With HSE06, we obtain for cubic SrPb3S4 (Pm-3m, cubic) (remark: doubtful: it includes the strain energy of another functional's geometry) a formation energy referenced to the Fm-3m phases of PbS and SrS of -16.50 meV/atom.